According to HSE06+D3(BJ), PoS₂ (space group P1̄) has a highest Γ-point phonon frequency of the simulation cell of 457.3 cm⁻¹.

At the SevenNet-0 (machine-learned potential) level, Nb2CoNi3Si4 (space group C222) shows a highest Γ-point phonon frequency of the simulation cell of 523.0 cm⁻¹ and an E_mix (ref. NbNi₂Si₂ and NbCo₂Si₂, both I4/mmm) of 5.987 meV atom⁻¹.

According to DFT-PBEsol, ordered K₁.₅Na₀.₅WO₄ (space group P3̄m1) has a highest Γ-point phonon frequency of the simulation cell of 941.0 cm⁻¹.

At the rVV10 level, BiSb₃Se₆ (space group Pmn2₁) shows a highest Γ-point phonon frequency of the simulation cell of 199.2 cm⁻¹ and an E_mix (ref. Sb₂Se₃ and Bi₂Se₃, both Pnma) of 1.308 meV atom⁻¹.

At the r2SCAN+D3(BJ)-ATM level, Na2SnCl4F2 (space group C2/m) shows a highest Γ-point phonon frequency of the simulation cell of 483.9 cm⁻¹.

According to DFT-r2SCAN, PbMg₃TeSSe₂ (space group Cm) has a highest Γ-point phonon frequency of the simulation cell of 323.0 cm⁻¹.

At the DFT-r2SCAN level, Cs₄AuIBrCl (space group P2/m) shows a highest Γ-point phonon frequency of the simulation cell of 104.7 cm⁻¹ and an E_mix (ref. Cs₄AuBr₂Cl and Cs₄AuI₂Cl, both P2/m) of 0.073 meV atom⁻¹.

At the DFT-r2SCAN level, Li₃ClIBr (space group Cc) shows a highest Γ-point phonon frequency of the simulation cell of 364.1 cm⁻¹ and an E_mix (ref. Li₃ClI₂ and Li₃ClBr₂, both Imm2) of 3.450 meV atom⁻¹.

According to DFT-r2SCAN, Li3ClBr2 (space group Imm2) has a highest Γ-point phonon frequency of the simulation cell of 370.4 cm⁻¹.

According to PET-OMat-S (machine-learned potential), Al₂SbBi (space group P4̄m2) has a highest Γ-point phonon frequency of the simulation cell of 315.1 cm⁻¹.

At the DFT-r2SCAN level, SrLaPTe (space group R3m) shows a highest Γ-point phonon frequency of the simulation cell of 240.1 cm⁻¹.

At the MACE-MPA-0 (machine-learned potential) level, MnNiAl₂ (space group Cmmm) shows a highest Γ-point phonon frequency of the simulation cell of 323.6 cm⁻¹.

At the DFT-r2SCAN level, ordered CuIn₀.₅Al₀.₅Se₂ (space group I4̄) shows a highest Γ-point phonon frequency of the simulation cell of 343.2 cm⁻¹.

At the DFT-r2SCAN level, Ag2CoSnS4 (space group I-42m) (-1.6% biaxial strain in the (100) plane) shows a highest Γ-point phonon frequency of the simulation cell of 342.6 cm⁻¹, a largest on-site spin moment of 2.362 Bohr magnetons, an E(ε) − E(0) of 1.798 meV atom⁻¹ and an average in-plane stress (tensile positive) of -0.806 GPa.

According to SevenNet-0 (machine-learned potential), VMn2Al (space group I4/mmm) has a highest Γ-point phonon frequency of the simulation cell of 336.7 cm⁻¹.

At the HSE06+D3 level, ordered BeBr₁.₅Cl₀.₅ (space group P1) shows a highest Γ-point phonon frequency of the simulation cell of 640.8 cm⁻¹.

According to PET-OMat-S (machine-learned potential), CuCrO2 (space group Cmcm) (+3% uniaxial strain along [100]) has a highest Γ-point phonon frequency of the simulation cell of 721.4 cm⁻¹.

At the DFT-r2SCAN level, K4ZnNiSe4 (space group C2/m) shows a highest Γ-point phonon frequency of the simulation cell of 262.1 cm⁻¹.

According to PET-OMat-S (machine-learned potential), Ag₅Au (space group Pmmm) has a highest Γ-point phonon frequency of the simulation cell of 153.0 cm⁻¹.

According to DFT-HSE06, Cs₂SrSn₂SeS₃ (space group Cm) has a highest Γ-point phonon frequency of the simulation cell of 294.4 cm⁻¹ and an E_mix (ref. Cs₂SrSn₂Se₄ and Cs₂SrSn₂S₄, both C2/m) of 0.635 meV atom⁻¹.

At the PET-OMat-S (machine-learned potential) level, La₂NiPd₃As₄ (space group C222) shows a highest Γ-point phonon frequency of the simulation cell of 219.4 cm⁻¹ and an E_mix (ref. LaNi₂As₂ and LaPd₂As₂, both I4/mmm) of 11.74 meV atom⁻¹.

At the DFT-r2SCAN level, Al₃BAs₄ (space group Amm2) shows a highest Γ-point phonon frequency of the simulation cell of 537.1 cm⁻¹.

According to DFT-PBEsol, K₂GeAs₂ (space group Ibam) has a highest Γ-point phonon frequency of the simulation cell of 269.4 cm⁻¹.

At the DFT-HSE06 level, Ag₃C₃N₃TeS₂ (space group Cm) shows a highest Γ-point phonon frequency of the simulation cell of 2271 cm⁻¹ and an E_mix (ref. AgCNS and AgCNTe, both R3m) of 3.410 meV atom⁻¹.

At the optB88-vdW level, CsAuBr₂ (space group C2/m) shows a highest Γ-point phonon frequency of the simulation cell of 241.8 cm⁻¹.

At the DFT-PBEsol level, Ga3PSb2 (space group I-4m2) shows a highest Γ-point phonon frequency of the simulation cell of 316.2 cm⁻¹.

According to DFT-r2SCAN, Cs₃La₃Te₅S (space group Cm) has a highest Γ-point phonon frequency of the simulation cell of 186.0 cm⁻¹ and an E_mix (ref. CsLaTe₂ and CsLaS₂, both R3m) of 10.27 meV atom⁻¹.

At the DFT-r2SCAN level, Ag₃AlGa₂O₆ (space group C2/m) shows a highest Γ-point phonon frequency of the simulation cell of 683.9 cm⁻¹ and an E_mix (ref. AgAlO₂ and AgGaO₂, both R3̄m) of 4.029 meV atom⁻¹.

At the PET-OMAD-S (machine-learned potential) level, ordered Al₀.₅Ga₀.₅ (space group Cm) shows a highest Γ-point phonon frequency of the simulation cell of 379.4 cm⁻¹.

According to EAM (force field), WPd₃ (space group Fmmm) has a highest Γ-point phonon frequency of the simulation cell of 194.6 cm⁻¹.

At the DFT-PBEsol level, ordered CsBa₀.₅Sr₀.₅As₀.₅Sb₀.₅ (space group Pmm2) shows a highest Γ-point phonon frequency of the simulation cell of 135.9 cm⁻¹ and an E_mix (ref. Cs₂Sr₂AsSb and Cs₂Ba₂AsSb, both P4mm) of 8.294 meV atom⁻¹.

According to r2SCAN+D3(BJ), CaThIBr₅ (space group P1) has a highest Γ-point phonon frequency of the simulation cell of 216.2 cm⁻¹ and an E_mix (ref. CaThI₆ and CaThBr₆, both C2/m) of 1.316 meV atom⁻¹.